Simulation summary

We ran r2SCAN+rVV10 on Ba4S3O [C2/m] and found that its computed band gap is 2.18 eV. When dicobalt carbide [Pnnm] (ε_biax = -2.25% in the (001) plane) is calculated with HSE, the density of states N(E) averaged over approximately E_F ± 0.2 eV is 0.441 states/eV per atom, the elastic strain energy is 13.53 meV atom⁻¹ and the half-trace of the in-plane stress tensor (compression negative) is -11.40 GPa. We ran GGA-PBEsol on LaAg2Ga2 [I4/mmm] and found that its ρ_0λ within the basal plane is 14.60 10⁻¹⁶ Ω m², its ρ_0λ along c is 8.739 10⁻¹⁶ Ω m², its Poisson's ratio (Voigt–Reuss–Hill average) is 0.331, its polycrystalline longitudinal sound velocity is 4.058 km/s, its transverse elastic wave velocity in the polycrystal is 2.039 km/s and its elastic Debye temperature θ_D is 249.1 K. When MgSc2Sn [P4/mmm] is calculated with r²SCAN, the formation energy is -0.46 eV per atom. When CsBiN [C2/m] (+2% biaxial (010) strain at constant perpendicular cell length) is calculated with HSE (remark: doubtful: it relaxed to a cell whose proportions differ from the given one's by over 8%), the density of states N(E) averaged over approximately E_F ± 0.2 eV is 0.506 states/eV per atom, the elastic strain energy is 1.408 meV atom⁻¹ and the half-trace of the in-plane stress tensor (compression negative) is 0.266 GPa. When WNbC2 [R3m] is calculated with GGA-PBEsol, the density of states N(E) averaged over approximately E_F ± 0.2 eV is 0.359 states/eV per atom and the Fermi velocity averaged over the Fermi surface is 5.016 10⁵ m/s. When VWCu2 [Cmmm] is calculated with SevenNet-0 (machine-learned potential), the formation energy is 0.19 eV per atom. We ran CHGNet 0.3.0 (machine-learned potential) on Cu2In [C2/c] (ε_biax = +1.2% in the (010) plane) and found that its lowest optical phonon frequency at Γ (imaginary shown as negative) is 10.60 cm^-1. When Na2CdGeSe2S2 [C2] is calculated with HSE, the computed band gap is 2.73 eV. We ran PET-OMat-S+D3(BJ) (machine-learned potential) on Si2TeS3 [Cm] and found that its atomic volume is 26.8 A^3/atom. We ran GW (G₀W₀@r2SCAN) on MgCdIn4O8 [F-43m] and found that its computed band gap is 2.94 eV. We ran GGA-PBEsol on BaMnGa2Ge [P4/mmm] (ε_biax = +1.2% in the (100) plane) and found that its density of states N(E) averaged over approximately E_F ± 0.2 eV is 0.421 states/eV per atom, its elastic strain energy is 4.050 meV atom⁻¹ and its half-trace of the in-plane stress tensor (compression negative) is 2.570 GPa. We ran HSE12s on FeNi2HgN [P4/mmm] (remark: doubtful) and found that its computed band gap is 0.00 eV. We ran rVV10 on TlTeH [P-1] (ε_biax = -0.8% in the (100) plane) and found that its lattice constant a is 4.570 Å, its b lattice parameter is 4.520 Å, its c is 9.836 Å, its crystal density is 6.256 g/cm^3, its average nearest-neighbor distance ⟨d_NN⟩ is 2.220 Å and its shortest H–X distance (X in the first shell) is 0.754 Å. We ran GGA-PBEsol on KLaZr2O6 [Imm2] and found that its formation energy is -3.30 eV per atom. When layered hexagonal MgMoN2 (ε_biax = +0.8% in the (11-20) plane) is calculated with r²SCAN, the lowest optical phonon frequency at Γ (imaginary shown as negative) is 119.2 cm^-1, the average κ_L at 300 K is 48.66 W/mK, the lattice thermal conductivity perpendicular to the c axis at 300 K is 59.80 W/mK, the lattice contribution to the c-axis thermal conductivity at 300 K is 26.38 W/mK and the directionally averaged lattice thermal conductivity at 300 K without isotope scattering is 58.37 W/mK. We ran HSE on La3NiAg2 [P4/mmm] and found that its atomic volume is 26.1 A^3/atom. We ran PBE0 on KZn2BO3Cl2 [R32] and found that its computed lowest direct bandgap is 6.683 eV. When germanium(IV) sulfide [P3121] (ε_biax = +0.75% in the (0001) plane) is calculated with optB88-vdW, the lowest optical phonon frequency at Γ (imaginary shown as negative) is 51.79 cm^-1. We ran TM on silver tetraiodozincate [P-42m] and found that its atomic volume is 34.6 A^3/atom. We ran r2SCAN+D3(BJ) on ZnGaAlS2O2 [C2] and found that its conduction-band effective mass is 0.31 m_e. We ran GGA-PBEsol on RhAl3S6 [R-3] (uniaxially strained by -0.8% along [0001]) and found that its elastic strain energy is 0.322 meV atom⁻¹ and its tension-positive uniaxial stress is -0.741 GPa. When Nb2Se5 [C2/m] is calculated with GGA-PBEsol, the formation energy is -0.38 eV per atom. When Hf2Ti2Se5S3 [P1] is calculated with rVV10, the formation energy is -1.31 eV per atom.